First-principles data

According to r²SCAN+rVV10, a surface Cl atom (bonded to Ga of the adsorbate; 0.7 Å above the adsorbate-free surface's top heavy atom) beside reacted GaMe3 (split into C2H6ClGa (with Cl from the slab, with no bond to the surface) and CH3 (on Si)) on α-cristobalite SiO2(101) with 4.9 Cl per nm² (coverage 0.61 per nm²) (remark: other products may be lower) has a r(Cl_surf–Ga_ads) of 2.19 Å.